Experiment gives CuCl (F-43m) a zone-centre TO phonon of 181 cm⁻¹ (single crystal).
Task: estimate the r²SCAN+rVV10 result for zinc-blende CuCl (F-43m).
Answer: TO(Γ) frequency 167 cm⁻¹

Q: What does RPBE give for S3Ti (P2_1/m) (remark: the highest polar mode's)?
A: The TO(Γ) frequency is 550 cm⁻¹.

Task: estimate the PBE+D3 result for scheelite-type CaMoO4 (I41/a) (remark: the highest polar mode's).
Answer: TO(Γ) frequency 781 cm⁻¹

Task: estimate the PBE+D3 result for sanmartinite (O4WZn) (remark: the highest polar mode's).
Answer: TO(Γ) frequency 833 cm⁻¹

As measured, O2Zr (Fm-3m) has a zone-centre TO phonon of 354 cm⁻¹ (fluorite).
Q: What does rVV10 give for cubic O2Zr (Fm-3m)?
A: The TO(Γ) frequency is 230 cm⁻¹.

Experimentally, BeO (P63mc) has a zone-centre TO phonon of 684 cm⁻¹ (wurtzite, single crystal, A1).
Q: What does RPBE give for wurtzite BeO (P63mc) (remark: the highest polar mode's)?
A: The TO(Γ) frequency is 683 cm⁻¹.

Task: estimate the r2SCAN result for cubic O3SrTi (remark: the highest polar mode's).
Answer: TO(Γ) frequency 536 cm⁻¹

As measured, GaN (F-43m) has a zone-centre TO phonon of 555 cm⁻¹ (zincblende, 298 K, Raman).
Task: estimate the HSE06 result for cubic GaN.
Answer: TO(Γ) frequency 550 cm⁻¹

Q: What does HSEsol give for Co3O4 (Fd-3m) (remark: the highest polar mode's)?
A: The TO(Γ) frequency is 705 cm⁻¹.

Q: What does PBE0 give for Cu3N (Pm-3m) (remark: the highest polar mode's)?
A: The TO(Γ) frequency is 661 cm⁻¹.

Experimentally, MgO (Fm-3m) has a zone-centre TO phonon of 398 cm⁻¹ (300 K, absorption spectra).
Task: estimate the PET-OMat, harmonic, on a structure that the potential relaxed and DFT didn't result for MgO (Fm-3m).
Answer: TO(Γ) frequency 370 cm⁻¹

Q: What does PBEsol+U, on the crystal relaxed again in that, with a U of 2.8 eV on Cr give for CrCuO2 (R-3m) (remark: the highest polar mode's)?
A: The TO(Γ) frequency is 690 cm⁻¹.